Q: What does HSEsol give for CoNiB2 in Amm2?
A: The theoretical band gap is 0.00 eV.

Task: estimate the HSE06 result for a (110)-oriented Ir4RhAl5 surface in P4/mmm (d_slab = 6.3 Å).
Answer: theoretical band gap 0.00 eV

Task: estimate the LDA result for Co2AlSi in Fm-3m.
Answer: theoretical band gap 0.00 eV

Task: estimate the LDA result for a (100)-oriented FeSb2O6 surface in P4_2/mnm (d_slab = 9.4 Å).
Answer: theoretical band gap 0.00 eV

Task: estimate the LDA result for La3InC in Pm-3m.
Answer: theoretical band gap 0.00 eV

Task: estimate the PBEsol result for a (110)-oriented L21 TiPd2Al surface (d_slab = 15.3 Å).
Answer: theoretical band gap 0.00 eV

Q: What does HISS give for BaHo2PdO5 in P4/mbm?
A: The theoretical band gap is 5.04 eV.

Task: estimate the PBEsol result for Tl2CrFI3 in Immm.
Answer: theoretical band gap 0.00 eV

Task: estimate the HISS result for a (100)-oriented KEuPdO3 surface in C2/m (d_slab = 6.3 Å).
Answer: theoretical band gap 2.99 eV

Task: estimate the HSE06+D3(BJ) result for a 2D slab of Nb2RhS6 in C2/m (layer count 2).
Answer: theoretical band gap 0.00 eV

Task: estimate the r²SCAN+D3(BJ) result for a sheet of SrI2 in R-3m (2 layers).
Answer: theoretical band gap 4.48 eV

Task: estimate the LAK result for MnBi2FeO6 in R-3.
Answer: theoretical band gap 0.00 eV

Task: estimate the r²SCAN result for a (110)-oriented Nb2MnPd surface in P4/mmm (d_slab = 8.1 Å).
Answer: theoretical band gap 0.00 eV

Task: estimate the HSE12s result for a (100)-oriented Sc2CuGa2 surface in P4/mbm (d_slab = 9.7 Å).
Answer: theoretical band gap 0.00 eV

Task: estimate the HSE06 result for the (001) surface of PdAu3Sn6 in P21/c (4.8 Å film).
Answer: theoretical band gap 0.00 eV

Q: What does PBEsol give for V3Si in Fm-3m?
A: The theoretical band gap is 0.00 eV.
As measured, V3Si (phase not stated) has a band gap of 0 eV (a metal, no gap).